Simulation summary

orthorhombic Nb₈C₅N (No. 65), (010) biaxial strain, ε = -0.5%; DFT-LDA; density of states within about 0.4 eV of the Fermi level: 0.417 states/eV per atom; energy relative to the unstrained cell: 1.398 meV/atom; mean in-plane stress, positive in tension: -3.285 GPa